Calculated properties

At the r2SCAN meta-GGA level, Sn$_4$PdIr$_3$Sr$_2$ (P-4m2) shows a hyperbolic bandwidth of 0.00 eV and an average imaginary part of the interband relative permittivity (800–2500 nm) of 41.